DFT results

| compound | case | functional | remark | result |
|---|---|---|---|---|
| the reaction acac* → CH3C(O)CHC(CH2)O* + H* on Rh(100) | acac: acetylacetonate | harmonic transition-state theory on rev-vdW-DF2 | this method missed its lab check on barriers | log10 of the forward rate coefficient in s⁻¹ at 200 °C 10.0; log10 of the forward rate coefficient in s⁻¹ at 300 °C 10.4; log10 of the forward rate coefficient in s⁻¹ at 400 °C 10.6; log10(k_rev/s⁻¹) at 300 °C, per site at unit coverages 6.6 |
| CH₃C* dissociation to CH₂C* + H* on the RuAl(110) surface exposing both Al and Ru | - | harmonic transition-state theory on RPBE//rev-vdW-DF2 | - | log10 of the forward rate coefficient in s⁻¹ at 200 °C 5.6; log10 of the forward rate coefficient in s⁻¹ at 300 °C 6.8; log10 of the forward rate coefficient in s⁻¹ at 400 °C 7.6; log10(k_rev/s⁻¹) at 300 °C, per site at unit coverages 8.4 |
| dissociation of adsorbed SiHBr₃ into adsorbed SiHBr₂ and Br on Si/Ti-terminated C54 TiSi₂(131) (a < b < c setting) | - | harmonic transition-state theory on RPBE//rev-vdW-DF2 | it probably has a faster way to split; further bonds break past the saddle | log10 of the forward rate coefficient in s⁻¹ at 200 °C 12.3; log10 of the forward rate coefficient in s⁻¹ at 300 °C 12.4; log10 of the forward rate coefficient in s⁻¹ at 400 °C 12.5; log10(k_rev/s⁻¹) at 300 °C, per site at unit coverages -5.7; log10 of the reactive sticking coefficient at 300 °C -2.9 |
| splitting of SiH₃SiH₂SiH₂* into SiH₂SiH₂* and SiH₃* on the scandium/silicon-terminated (010) face of ScSi (c the shortest axis, b the longest) | - | harmonic transition-state theory on optB88-vdW//rev-vdW-DF2 | the same calculation in rev-vdW-DF2 missed its lab check on barriers; an adsorbate has partly split | log10 of the forward rate coefficient in s⁻¹ at 200 °C 8.1; log10 of the forward rate coefficient in s⁻¹ at 300 °C 8.8; log10 of the forward rate coefficient in s⁻¹ at 400 °C 9.4 |
| *CH₃CH₂I → *CH₃CHI + *H on PF₃*-precovered Ir(111), 2.9 PF₃* nm⁻² | surface cell area 1.03 nm² | harmonic transition-state theory on RPBE//rev-vdW-DF2 | further bonds break past the saddle | log10 of the forward rate coefficient in s⁻¹ at 200 °C -2.5; log10 of the forward rate coefficient in s⁻¹ at 300 °C 0.0; log10 of the forward rate coefficient in s⁻¹ at 400 °C 1.8 |
| reaction Mo(C6H6)2* + O* → Mo(C6H6)* + cyclo[CH(O)CHCHCHCHCH]* on Mo(110) precovered with 4.6 O per nm² | surface cell area 1.75 nm² | harmonic transition-state theory on r²SCAN+rVV10//rev-vdW-DF2 | the same calculation in rev-vdW-DF2 missed its lab check on clean surfaces' barriers; the path may rise further; only an estimate, as no saddle converged; may be too fast, as any rise to the separated fragments isn't counted | log10 of the forward rate constant in site⁻¹ s⁻¹ at 200 °C and unit coverages 0.1; log10 of the forward rate constant in site⁻¹ s⁻¹ at 300 °C and unit coverages 2.1; log10 of the forward rate constant in site⁻¹ s⁻¹ at 400 °C and unit coverages 3.6 |
| CH₂NH₂* → CH₂NH* + H* on the Al-terminated D0₂₃ ZrAl₃(110) surface | - | harmonic transition-state theory on r²SCAN+rVV10//rev-vdW-DF2 | the same calculation in rev-vdW-DF2 missed its lab check on barriers | log10 of the forward rate coefficient in s⁻¹ at 200 °C -1.3; log10 of the forward rate coefficient in s⁻¹ at 300 °C 1.2; log10 of the forward rate coefficient in s⁻¹ at 400 °C 3.0; log10(k_rev/s⁻¹) at 300 °C, per site at unit coverages 3.0 |
| the reaction Ta(CH3O)2(NH3)* → Ta(CH3O)2(NH2)* + H* on N-terminated ε-TaN(10-11) | - | harmonic transition-state theory on RPBE//rev-vdW-DF2 | - | log10 of the forward rate coefficient in s⁻¹ at 200 °C 6.3; log10 of the forward rate coefficient in s⁻¹ at 300 °C 7.3; log10 of the forward rate coefficient in s⁻¹ at 400 °C 8.1; log10(k_rev/s⁻¹) at 300 °C, per site at unit coverages -3.3 |
| O loss from cyclo[C(CH₂O)CHCHCHCH]* to the surface, giving cyclo[C(CH₂)CHCHCHCH]* + O*, on Pt(111) | - | harmonic transition-state theory on rev-vdW-DF2 | this method missed its lab check on barriers | log10 of the forward rate coefficient in s⁻¹ at 200 °C 4.3; log10 of the forward rate coefficient in s⁻¹ at 300 °C 5.9; log10 of the forward rate coefficient in s⁻¹ at 400 °C 7.0; log10(k_rev/s⁻¹) at 300 °C, per site at unit coverages 1.5 |
| the reaction Co(iPr-amd)2* → Co(CH3CH(CH3)NC(CH2)NCH(CH3)CH3)(iPr-amd)* + H* on Si-terminated CoSi2(111) precovered with 6.1 Co per nm² | 1.49 nm² cell, iPr-amd: N,N'-diisopropylacetamidinate | harmonic transition-state theory on optB88-vdW//rev-vdW-DF2 | the same calculation in rev-vdW-DF2 missed its lab check on clean surfaces' barriers; the program warned about an electronic state; may be too fast, as any rise to the separated fragments isn't counted | log10 of the forward rate coefficient in s⁻¹ at 200 °C 2.4; log10 of the forward rate coefficient in s⁻¹ at 300 °C 4.0; log10 of the forward rate coefficient in s⁻¹ at 400 °C 5.2; log10 of the reactive sticking coefficient at 300 °C 0.0 |
| the reaction NiN* → Ni* + N* on Al-terminated NiAl(100) | - | harmonic transition-state theory on rev-vdW-DF2 | this method missed its lab check on barriers | log10 of the forward rate coefficient in s⁻¹ at 200 °C 11.1; log10 of the forward rate coefficient in s⁻¹ at 300 °C 11.4; log10 of the forward rate coefficient in s⁻¹ at 400 °C 11.6; log10(k_rev/s⁻¹) at 300 °C, per site at unit coverages 2.6 |
| *CH₃CH₂I → *CH₃CHI + *H on CH₂CHCHCH₂*-precovered Ru(0001), 2.0 CH₂CHCHCH₂* nm⁻² | surface cell area 1.02 nm² | harmonic transition-state theory on RPBE//rev-vdW-DF2 | only an estimate, as no saddle converged; further bonds break past the saddle | log10 of the forward rate coefficient in s⁻¹ at 200 °C -1.9; log10 of the forward rate coefficient in s⁻¹ at 300 °C 0.7; log10 of the forward rate coefficient in s⁻¹ at 400 °C 2.5 |
| dissociation step AlH(N(CH₃)₃)(ad) → AlH(ad) + N(CH₃)₃(ad) on the Al-terminated Ni₂Al₃(101̄1) slab | - | harmonic transition-state theory on rev-vdW-DF2 | this method missed its lab check on barriers | log10 of the forward rate coefficient in s⁻¹ at 200 °C 7.0; log10 of the forward rate coefficient in s⁻¹ at 300 °C 8.2; log10 of the forward rate coefficient in s⁻¹ at 400 °C 9.0; log10(k_rev/s⁻¹) at 300 °C, per site at unit coverages 6.9 |
| reaction Ni(CH2CHCH2)(Cp)* → Ni(CH2CHCH2)* + (Cp)* on Si-terminated NiSi2(111) precovered with 2.6 N(CH3)2 per nm² | surface cell area 1.15 nm² | harmonic transition-state theory on optB88-vdW//rev-vdW-DF2 | the same calculation in rev-vdW-DF2 missed its lab check on clean surfaces' barriers; may be too fast, as any rise to the separated fragments isn't counted | log10 of the forward rate coefficient in s⁻¹ at 200 °C 7.4; log10 of the forward rate coefficient in s⁻¹ at 300 °C 8.4; log10 of the forward rate coefficient in s⁻¹ at 400 °C 9.1; log10(reaction probability per collision from the gas) at 300 °C, site blocking by the layer ignored 0.0 |
| the reaction Nb(CH3)3Cl2* → Nb(CH2)(CH3)2Cl2* + H* on Si-terminated NbSi2(10-12) precovered with 6.5 CH3 per nm² | 1.53 nm² cell | harmonic transition-state theory on RPBE//rev-vdW-DF2 | the surface itself rearranges; the barrier may be far too high, as the path may not begin at the reactant's lowest pose; the saddle has no imaginary mode on a rigid slab; the layer rearranges into a higher form than its reference, and a lower one may exist; may include a further rebuilding of the surface; may be too fast, as any rise to the separated fragments isn't counted; the reactant is unbound in this method, so this means little | log10 of the forward rate coefficient in s⁻¹ at 200 °C -25.9; log10 of the forward rate coefficient in s⁻¹ at 300 °C -20.1; log10 of the forward rate coefficient in s⁻¹ at 400 °C -16.0 |
| scission of surface-bound SiI₂CH₃ into surface-bound CH₃ and SiI₂ on the Si/Ti termination of Ti₅Si₃(0001) | - | harmonic transition-state theory on optB88-vdW//rev-vdW-DF2 | the same calculation in rev-vdW-DF2 missed its lab check on barriers; the program warned about an electronic state | log10 of the forward rate coefficient in s⁻¹ at 200 °C -2.3; log10 of the forward rate coefficient in s⁻¹ at 300 °C 0.4; log10 of the forward rate coefficient in s⁻¹ at 400 °C 2.4; log10(k_rev/s⁻¹) at 300 °C, per site at unit coverages -4.5 |